Computed values

compound, case, theory, shortest Nb-Ru distance from the solute [Å], Q_Bader(Nb solute) [e], Voronoi volume of the Nb solute [Å^3]
Nb at the (10-11)[1-210] symmetric tilt grain boundary in hcp Ru, "most stable site, one solute atom per 0.66 nm²", r²SCAN, 2.64, 1.33, 14.6